| Compound | Symmetry | Functional | Remark | 300 K electron mean free path [nm] |
|---|---|---|---|---|
| C15 Laves phase BaPd2 | Fd-3m | DFT-r2SCAN | doubtful | 23.00 |